Simulation summary

RuS₃Ti in P2₁/c, #14 / r2SCAN+rVV10 / net magnetization 0.00 μB/atom
OSi₂Ti₅ in Pnma, #62 / r²SCAN (remark: the magnetic order is undecided) / net magnetization 0.00 μB/atom
Hg₂Te₃Zn in Cc, #9 / r2SCAN+rVV10 / net magnetization 0.00 μB/atom
As₂GeHf in Pmmn, #59 / r2SCAN+rVV10 / net magnetization 0.00 μB/atom
CuFFeO₅Te in Pna2₁, #33 / r2SCAN+U / net magnetization 0.00 μB/atom
In2SiO5 in C2/m / r²SCAN / net magnetization 0.00 μB/atom
calcium metagermanate wollastonite in P1̄, #2 / r²SCAN / net magnetization 0.00 μB/atom
FeLaMn₂O₉Sr₂ in P3̄c1, #165 / r2SCAN+U / net magnetization 0.00 μB/atom
FeN₆Ta₃ in Amm2, #38 / r²SCAN / net magnetization 0.00 μB/atom
Co₃NiS₄ in Cm, #8 / r2SCAN+rVV10 / net magnetization 0.00 μB/atom
B₃Co₃CrMn₂ in Pmma, #51 / r²SCAN / net magnetization 1.18 μB/atom
Cu₂S₄Zn₃ in C2, #5 / r2SCAN+rVV10 / net magnetization 0.00 μB/atom
GaMn₄V₃ in R3, #146 / r²SCAN / net magnetization 0.65 μB/atom
ordered FeGa₁.₅Al₂.₅ in P2₁, #4 / r²SCAN / net magnetization 0.00 μB/atom
TmWO3(PO4) in P212121 / r2SCAN+rVV10 (remark: 4f moments left out) / net magnetization 0.00 μB/atom
GeSi₂Te₅ in Cmcm, #63 / r2SCAN+rVV10 / net magnetization 0.00 μB/atom
2H alpha-indium sesquiselenide / r2SCAN+rVV10 / net magnetization 0.00 μB/atom
Ca₃MoO₅ in P2₁/c, #14 / r²SCAN (remark: the magnetic order is undecided) / net magnetization 0.22 μB/atom
phosphoric anhydride in I4̄3m, #217 / r²SCAN / net magnetization 0.00 μB/atom
Ba₄CoO₄S in P3m1, #156 / r²SCAN / net magnetization 0.00 μB/atom
Li8TiAl7Si8 in F-43m / r²SCAN / net magnetization 0.04 μB/atom
Bi₂CuInO₆ in P1̄, #2 / HSE06+D3 / net magnetization 0.00 μB/atom
K₃NaO₈Ru₂ in C2/c, #15 / r²SCAN / net magnetization 0.00 μB/atom
Co₂PtS₃ in I4/mmm, #139 / r2SCAN+rVV10 / net magnetization 0.00 μB/atom